Simulation summary

r2SCAN predicts that orthorhombic Zn5Pd4La2 (Fmmm) (face: (1 3 3)) has a γ_(133) for the most stable termination of 1.10 J m⁻².